formula, symmetry, method, formation energy [eV/atom]
Lu5NiPb3, P63/mcm, DFT-r2SCAN, -0.6
Bi2CaIn4, P21/c, r2SCAN+rVV10, -0.2